Ca2Pd2Al [C2/c]
functional: r2SCAN+rVV10
E_form: -0.77 eV per atom

LiHf2Al3 [R-3m]
functional: r2SCAN
E_form: -0.36 eV per atom

La2SbI2 [P-3m1]
functional: r2SCAN+rVV10
E_form: -1.65 eV per atom

BaSn2P2 [R-3m]
functional: r2SCAN+rVV10
E_form: -0.61 eV per atom

Sc3S2 [R-3m]
functional: r2SCAN
E_form: -1.69 eV per atom

Zr2Co2Zn [Immm]
functional: r2SCAN
E_form: -0.27 eV per atom

CuMnTiS4 [Imma]
functional: r2SCAN
E_form: -1.08 eV per atom

Ag4Hg3Sn2Se9 [Cm]
functional: r2SCAN+rVV10
E_form: -0.25 eV per atom

Hf4C3N [R-3m]
functional: r2SCAN
E_form: -1.36 eV per atom

Tb5Pd2Sb [I4/mcm]
functional: r2SCAN
E_form: -0.85 eV per atom

CaPb23O24 [Amm2]
functional: HSE06+D3
E_form: -1.12 eV per atom

ScZrTe4 [P2/m]
functional: r2SCAN+D4
E_form: -1.08 eV per atom